Calculated properties

Compound; Case; Theory; Remark; Result
C segregated at the Σ5 (310)[001] symmetric tilt grain boundary in fcc Ir; one solute atom per 0.94 nm²; DFT (r2SCAN); only its sign was checked against measurements; "Rice-Wang change in work of separation per solute atom, solute at its most stable site on either fracture surface (negative if embrittling) -0.98 eV; Δ(2γ_int), solute at its most stable site on either fracture surface -0.17 J/m2"
Ti at the Σ5 (310)[001] symmetric tilt grain boundary in fcc Cu; one solute atom per 0.81 nm²; RPBE; only its sign in r2SCAN was checked against measurements; Rice-Wang change in work of separation per solute atom, solute at its most stable site on either fracture surface (negative if embrittling) 0.44 eV
Si_Al substitutional defect at the (101) symmetric [010]-tilt grain boundary in θ-CuAl2; one solute atom per 0.92 nm²; DFT (r2SCAN); "not checked against measurements; a lower structure of the clean boundary exists"; "Rice-Wang change in work of separation per solute atom, solute at its most stable site on either fracture surface (negative if embrittling) -0.34 eV; Δ(2γ_int), solute at its most stable site on either fracture surface -0.06 J/m2; segregation energy at the free surface for the solute in its preferred site on either fracture surface, zero at a substitutional site in bulk CuAl2 (negative = segregates) -0.40 eV"
interfacial Co at coincident Ru(0001)/TaN(0001) (WC type, N-terminated); one solute atom per 1.01 nm², matched at 16:13 surface cells, rotated by 13.9°, TaN strained by 2.2% and 2.2%; DFT (PBEsol); "the same calculation in r2SCAN missed its lab check; an idealized interface, with no sites tried inside the TaN; the fracture surfaces are metastable"; ΔW_sep per solute atom (Rice-Wang), solute on the TaN fracture surface, negative for embrittlement 0.04 eV
Al at the Cu(111)/C-terminated 3C-SiC(-1-1-1) coincidence interface; one solute atom per 0.72 nm², matched at 13:9 surface cells, rotated by 13.9°, SiC strained by -1.4% and -1.4%; DFT (r2SCAN); "this method missed its lab check; an idealized interface, with no sites tried inside the SiC"; "solute-induced change in the work of separation per solute atom in the Rice-Wang model, solute on the Cu side after fracture (negative = embrittling) 0.12 eV; ΔW_sep per unit area, solute staying with the Cu slab on separation 0.03 J/m2"
fluorine at the coincidence-lattice interface of molybdenum (110) with the nitrogen-terminated (111) face of TiN; one solute atom per 0.98 nm², matched at 14:13 surface cells, rotated by 0.8°, TiN strained by 0.2% and -2.7%; DFT (PBEsol); "the same calculation in r2SCAN missed its lab check; an idealized interface, with no sites tried inside the TiN; the fracture surfaces are metastable"; ΔW_sep per solute atom (Rice-Wang), solute on the TiN fracture surface, negative for embrittlement -2.70 eV
Cl at the hcp Ru Σ7 (21-30)[0001] symmetric tilt GB; one solute atom per 0.61 nm²; DFT (PBEsol); "only its sign in r2SCAN was checked against measurements; the host has moments that may be an artifact"; Rice-Wang change in work of separation per solute atom, solute at its most stable site on either fracture surface (negative if embrittling) -4.29 eV
Si-site Sb at the symmetric tilt grain boundary with (103) boundary plane and [010] tilt axis in C11b WSi2; one solute atom per 1.00 nm²; RPBE; not checked against measurements; Rice-Wang change in work of separation per solute atom, solute at its most stable site on either fracture surface (negative if embrittling) -2.29 eV
tantalum at the coincidence-lattice interface of iridium (111) with the titanium-terminated (111) face of TiN; one solute atom per 1.02 nm², matched at 16:13 surface cells, rotated by 13.9°, TiN strained by 0.8% and 0.8%; DFT (r2SCAN); "this method missed its lab check; an idealized interface, with no sites tried inside the TiN; the conductor would break within itself first"; "solute-induced change in the work of separation per solute atom in the Rice-Wang model, solute on the Ir side after fracture (negative = embrittling) -0.48 eV; ΔW_sep per unit area, solute staying with the Ir slab on separation -0.08 J/m2"
Si at the coincidence interface between Cu(111) and bcc Ta(110); one solute atom per 0.78 nm², matched at 14:10 surface cells, rotated by 10.2°, Ta strained by 3.1% and -2.7%; DFT (r2SCAN); "this method missed its lab check; an idealized interface, with no sites tried inside the Ta; the conductor would break within itself first"; "solute-induced change in the work of separation per solute atom in the Rice-Wang model, solute on the Cu side after fracture (negative = embrittling) -0.02 eV; ΔW_sep per unit area, solute staying with the Cu slab on separation 0.00 J/m2"
Ta-doped Σ19 (116)[1-10] symmetric tilt grain boundary in bcc Mo; one solute atom per 0.61 nm²; DFT (r2SCAN); only its sign was checked against measurements; "Rice-Wang strengthening energy per solute atom (positive = strengthening, negative = embrittling), solute left at its as-cleaved site 0.42 eV; change in work of separation per unit area (solute left in its as-cleaved position) 0.11 J/m2"
interstitial H at the Si-terminated CoSi2(111)/Si-terminated 3C-SiC(111) coincidence interface; one solute atom per 1.10 nm², matched at 9:13 surface cells, rotated by 13.9°, SiC strained by 1.5% and 1.5%; DFT (r2SCAN); "this method missed its lab check; an idealized interface, with no sites tried inside the SiC; includes a transfer of charge that parted faces wouldn't have"; "ΔW_sep per solute atom (Rice-Wang), solute on the SiC fracture surface, negative for embrittlement -1.32 eV; change in interfacial work of separation ΔW_sep per area, solute on the SiC side after fracture -0.19 J/m2"